DFT results

C in an interstitial position in baddeleyite (zirconium(IV) oxide) was studied in r²SCAN, where its minimum C–O interatomic distance in charge state +1 equals 1.40 angstrom.
Within DD-RSH-CAM, C in an interstitial position in ferroelectric lithium metatantalate (R3c, #161) is found to have a minimum C–O interatomic distance in charge state +4 of 1.26 angstrom, a minimum C–O interatomic distance in charge state 0 of 1.23 angstrom, a minimum C–O interatomic distance in charge state -1 of 1.31 angstrom and a minimum C–O interatomic distance in charge state -2 of 1.33 angstrom.
C on the Hf site in tetragonal hafnium(IV) oxide was studied in HSE06 (remark: this charge state isn't settled), where its minimum C–O interatomic distance in charge state +4 equals 1.26 angstrom, its magnitude of the C displacement from its lattice site for defect charge +4 equals 1.32 angstrom, its minimum C–O interatomic distance in charge state +3 equals 1.26 angstrom, its magnitude of the C displacement from its lattice site for defect charge +3 equals 1.32 angstrom, its minimum C–O interatomic distance in charge state 0 equals 1.26 angstrom and its magnitude of the C displacement from its lattice site for defect charge 0 equals 1.34 angstrom.
Within r²SCAN, C in an interstitial position in anatase titanium(IV) oxide is found to have a minimum C–O interatomic distance in charge state +4 of 1.28 angstrom and a minimum C–O interatomic distance in charge state 0 of 1.23 angstrom.